At the LDA on r²SCAN+rVV10 geometries level, an orthorhombic (Pca2_1) Hf₀.₅Zr₀.₅O₂(001) ferroelectric capacitor with N-terminated TiN(111) electrodes at zero bias (8 cation planes (ordered alloy), rock-salt TiN under strain to fit the film, abrupt single-domain interfaces, polarization taken relative to cubic fluorite, top interface missing 1/2 O per outermost cation, polarized toward the top interface) (remark: not checked against measurements; an electrode reconstructed; an electrode reconstructed in the reference capacitor) shows a shift in the top-electrode electron injection barrier, referenced to the stoichiometric interface of -1.43 eV.